{"formula": "diffusion of Fe along the boundary of a Σ7 (321)[-111] symmetric tilt bicrystal of fcc Al", "xc": "PBEsol", "remark": "the same calculation in r2SCAN missed its lab check", "Em^[-111] (Fe interstitial/interstitialcy) [eV]": 1.38, "Em^[1-45] (Fe interstitial/interstitialcy) [eV]": 1.38}